First-principles data

We ran r2SCAN+SOC on O incorporated on the N sublattice (site 1 of 4) in rhombohedral Hf2N7Ti5 (R-3m, No. 166) (doped with 3.57% oxygen) and found that its density of states within about 0.4 eV of the Fermi level is 0.379 states/eV per atom.
When a neutral Pt vacancy (site 1 of 3) in monoclinic Ge2PdPt5Si (Cm, No. 8) (supercell size: 27 atoms) is calculated with r2SCAN+D3(BJ), the density of states within about 0.4 eV of the Fermi level is 0.213 states/eV per atom.